DFT (PBEsol) predicts that monoclinic cadmium tantalum oxide CdTa2O6 in C2/m, No. 12 has an isotropic aggregate VS of 2.506 km/s and an elastic Debye temperature θD of 352.0 K.

DFT (PBEsol) predicts that the point defect Nb_Ti in trigonal titanium molybdenum nitride TiMoN2 in P-3m1, No. 164 (substitution level 1/9) has a lattice parameter a of 2.836 Å, a unit-cell parameter c of 5.557 Å, an average bond length at the dopant site (6 nearest neighbors) of 2.150 Å and a change in cell volume per atom of 0.710 %.

DFT (PBE) predicts that the rhombohedral hafnium zirconium carbide HfZrC2 (10-10) surface in R-3m, No. 166 (5.7-Å-thick slab) has a DOS within ~0.2 eV of EF of 0.614 states/eV per atom.

DFT (PBE) predicts that the point defect V_O^× (site 2 of 3) in θ-Al2O3 in C2/m, No. 12 (30-atom supercell, O-rich conditions) (remark: doubtful: it includes the strain energy of another functional's geometry) has a formation energy E_f of 6.6 eV.

optB88-vdW predicts that monoclinic titanium sulfide TiS3 in P21/m, No. 11 has a heat of formation of -1.2 eV/atom.

PW91 predicts that Zn2SeTe in P3m1 has a mh* (harmonic average over directions) of 0.201 m_0, an isotropic shear modulus μ (Hill approximation) of 19.11 GPa, a polycrystalline Young's modulus (Hill) of 50.41 GPa, a single-crystal elastic constant C11 of 73.60 GPa and a single-crystal elastic constant C12 of 37.15 GPa.

r2SCAN meta-GGA gives rhombohedral Si8Ge7S in R3m, No. 160 (large pair separation) (remark: doubtful: it includes the strain energy of another functional's geometry) a defect pairing energy (negative when pairing is favourable) of 0.411 eV.

rev-vdW-DF2 gives trigonal Hf2TeSe3 in P-3m1, No. 164 a mean atomic volume of 27 Å³/atom.

DFT (PBE) gives the point defect V_Pt^× (6-fold site) in tetragonal nickel platinum silicide NiPt3Si4 in I4mm, No. 107 (32-atom host supercell, chemical potentials taken from the elemental phases) a formation energy E_f of 2.1 eV.

PET-OMat-S (machine-learned potential) predicts that monoclinic tantalum vanadium hydride TaVH in Cm, No. 8 (remark: without LO-TO splitting) has a highest-frequency Γ mode without LO–TO splitting of 1506 cm^-1.

WC predicts that P substituting for N (site 2 of 2) in HfWN in P31m (1 in 9) (remark: doubtful: it includes the strain energy of another functional's geometry) has a substitutional energy of 3.0 eV.

optB88-vdW gives orthorhombic Ag-Cu-In compound AgCuIn4 in Cmme, No. 67 a DOS within ~0.4 eV of EF of 0.353 states/eV per atom.

PBE+D3(BJ) predicts that a nanosheet of trigonal ReSSe in P-3m1, No. 164 (2L) has an energy of cleavage of 0.8 J/m^2.

PET-OMAD-S (machine-learned potential) gives SnSi4GeC4 in Cm a mean atomic volume of 13 Å³/atom.

WC gives TaSi3C4 in P3m1 a DOS within ~0.4 eV of EF of 0.158 states/eV per atom.

r2SCAN meta-GGA gives Sb substituting for As in rock-salt YAs in Fm-3m (1 in 16) a lattice parameter a of 5.851 Å, an average bond length at the dopant site (6 nearest neighbors) of 3.004 Å and a change in cell volume per atom of 1.316 %.

DFT (PBEsol) gives a neutral Ti vacancy in CsTiF3 in Pm-3m (40-atom cell) a total magnetic moment per cell of 10.02 μB and a highest spin moment of any atom of 1.610 μB.

DFT (PBE) predicts that a sheet of 1T-HfSe2 in P-3m1 (1 layer) has an E_vac − E_VBM of 5.5 eV.

revPBE gives the orthorhombic tantalum oxide Ta2O5 (100) surface in Pmmn, No. 59 (9.7-Å-thick slab) (remark: doubtful: it includes the strain energy of another functional's geometry) a surface formation energy of 0.6 J/m^2.

RPBE predicts that the point defect Y_Nb in trigonal NbSi2C3 in P3m1, No. 156 (11.1% Y-doped) has a DOS within ~0.4 eV of EF of 0.304 states/eV per atom.

PBE+D3(BJ) gives a nanosheet of monoclinic niobium oxide Nb2O5 in P21/m, No. 11 (layer count 1) an E_vac − E_VBM of 9.3 eV. In the lab, Nb2O5 (phase not stated) shows an ionisation energy of 7.79 eV.

PET-MAD-S 1.6 (machine-learned potential) predicts that monoclinic Mg2SnSiN4 in Pc, No. 7 has an isotropic shear modulus μ (Hill approximation) of 83.84 GPa, a polycrystalline Young's modulus (Hill) of 211.6 GPa and a max. Γ phonon freq. (computed cell) of 841.8 cm^-1.

DFT (PBEsol) gives orthorhombic Cd2HgZnS2Se2 in Aem2, No. 39 a mean atomic volume of 25 Å³/atom.

DFT (PBE) gives the point defect Se_Br in hexagonal Rb3Cl2Br in P-6m2, No. 187 (substitution level 1/4) a lattice parameter a of 4.655 Å, a unit-cell parameter c of 12.62 Å, an average bond length at the dopant site (6 nearest neighbors) of 3.503 Å and a change in cell volume per atom of 0.257 %.